Calculated properties

Crystal	System	Functional	Result
intermediate in the aqueous cleavage of the Si-Si bond of SiH2F-SiH3 (a cluster model of silicon) by acid hydrolysis with H3O⁺	3 further explicit waters, etchant at 1 mol/L, associative path; at this point: adduct	ωB97M-V/SMD//B3LYP-D4	Si-Si Wiberg bond order (bond to the leaving group) 0.97; intrinsic atomic orbital charge on the central Si 0.90 e; intrinsic atomic orbital charge on the leaving Si 0.35 e; Si-O Wiberg bond order (new bond) 0.17
first intermediate in the aqueous cleavage of the Si-Si bond of Si(SiH3)2(OH)-SiH3 (a cluster model of silicon) by OH⁻	no further explicit waters, etchant at 1 mol/L, associative path; at this point: adduct	ωB97M-V/SMD//B3LYP-D4	Si-Si Wiberg bond order (bond to the leaving group) 0.90; intrinsic atomic orbital charge on the central Si 0.84 e; intrinsic atomic orbital charge on the leaving Si 0.27 e
first intermediate in the aqueous cleavage of the Si-Si bond of SiH(OH)-SiH2 in the ring SiH(OH)(SiH2)5 (a cluster model of amorphous silicon) by HF2⁻	3 further explicit waters, etchant at 1 mol/L, associative path; at this point: adduct	ωB97M-V/SMD//B3LYP-D4	Si-Si Wiberg bond order (bond to the leaving group) 0.95; intrinsic atomic orbital charge on the central Si 0.75 e; intrinsic atomic orbital charge on the leaving Si 0.16 e; Si-F Wiberg bond order (new bond) 0.31
transition state 2 in the cleavage of the Si-Si bond of Si(SiH3)(OH)2-SiH3, a cluster model of Si, by H2O in aqueous solution	6 further explicit waters, in pure water, associative path; at this point: Si-Si breaks	ωB97M-V/SMD//B3LYP-D4	Si-Si Wiberg bond order (bond to the leaving group) 0.36; intrinsic atomic orbital charge on the central Si 1.38 e; intrinsic atomic orbital charge on the leaving Si -0.16 e